{"formula": "LiLa2MnO6", "sg": "R-3", "xc": "r²SCAN+U", "formation energy [eV per atom]": -2.85}
{"formula": "CaGeCl4", "sg": "#12", "xc": "vdW-DF-cx", "formation energy [eV per atom]": -1.74}
{"formula": "Zr3Pd7", "sg": "#47", "case": "no spin", "xc": "r²SCAN", "formation energy [eV per atom]": -0.75}
{"formula": "CaBiO2I", "sg": "#63", "xc": "r²SCAN", "formation energy [eV per atom]": -2.00}
{"formula": "La2GeI2", "sg": "#164", "xc": "r²SCAN+rVV10", "formation energy [eV per atom]": -1.49}
{"formula": "PdGa5", "sg": "#140", "xc": "r²SCAN", "formation energy [eV per atom]": -0.22}
{"formula": "UAuBi2", "sg": "P4/nmm", "xc": "r²SCAN", "formation energy [eV per atom]": -0.31}
{"formula": "MnP-type WP", "sg": "#62", "xc": "GGA-PBE", "formation energy [eV per atom]": -0.39}